rev-vdW-DF2 predicts that a two-dimensional structure of rhombohedral Ge1 Sb2 Se2 Te2 (R3m) (2-layer slab) (remark: doubtful) has an ionization energy of 4.91 eV.

WC gives TaNb2V3N6 (Amm2) a density of states within about 0.4 eV of the Fermi level of 0.313 states/eV per atom.

r²SCAN predicts that hexagonal Hg2 Na1 (10-10) (P6/mmm) (t_film = 13.5 Å) has a work function of 3.79 eV.

PBEsol gives the (110) surface of RuCo3Al4 (P4/mmm) (6.1 Å film) a work function of 4.90 eV.

PET-MAD-S 1.6 (machine-learned potential) predicts that hexagonal Br2 I1 Tl3 (P-6m2) has an elastic constant C44 of 10.68 GPa, a Poisson's ratio (Hill average) of 0.351, a longitudinal speed of sound in a polycrystal of 1.991 km/s, a transverse speed of sound in a polycrystal of 0.955 km/s and an elastic Debye temperature of 94.06 K.

LDA gives cubic F1 K1 (0 0 1) (Fm-3m) (t_film = 21.2 Å) an electron affinity of 0.92 eV.

HSE06@PBE gives a two-dimensional structure of orthorhombic Ge1 S1 Se1 Sn1 (Pmc21) (3-layer slab) (remark: doubtful) an ionization energy of 5.13 eV.

HSE06@PBE predicts that a neutral Zn(Cd) center (site 2 of 2) in monoclinic Cd2 S4 Se1 Zn3 (Cm) (30 atoms per supercell) has a computed widest gap near the Fermi level of 2.157 eV and a computed gap between filled and empty levels of 2.157 eV.

r²SCAN predicts that the (100) surface of Hf3Ge2 (P4/mbm) (7.1 Å film) has a density of states within about 0.2 eV of the Fermi level of 0.977 states/eV per atom.

LDA predicts that a neutral V(Sb) center in rhombohedral Sb2 Te3 (R-3m) (35 atoms per supercell) has a computed gap between filled and empty levels of 0.000 eV.

PBE gives the (001) surface of scheelite-type PbWO4 (I41/a) (12.2 Å film) an ionization energy of 7.33 eV.

PBE+D3(BJ) gives a sheet of NbWSe4 (C2/m) (2 layers) a density of states within about 0.2 eV of the Fermi level of 0.544 states/eV per atom.

PBE gives γ-Si3N4 (Fd-3m) a lattice constant a of 7.787 Å. In experiments on Si3N4 (Fd-3m), a = 7.738 Å (spinel-type high-pressure modification).

PBEsol+U gives a neutral V(Mn) center in triclinic Mn1 Na1 O2 (P-1) (32 atoms per supercell) a computed widest gap near the Fermi level of 0.498 eV and a computed gap between filled and empty levels of 0.084 eV.

LDA gives monoclinic Hf1 Mo1 S4 (Cm) (remark: doubtful) a density of states within about 0.4 eV of the Fermi level of 0.173 states/eV per atom.

SevenNet-l3i5 (machine-learned potential) gives orthorhombic BaPbO3 a formation energy of -1.70 eV/atom.